DFT results

Compound; System; Functional; Remark; Mean length of the stretching bonds [Å]
α-cristobalite SiO2(101) surface with 4.9 single silanol groups per nm²; "band of the Si-O stretch of OH bonded to Si (mixed with the motion of the slab's own bonds; 3 modes per cell) at the reacting site after the step O-H* + SiMe3(NMe2) → O-SiMe3* + HNMe2, 1.6 nm² surface cell"; rev-vdW-DF2; the product may have lower forms; 1.637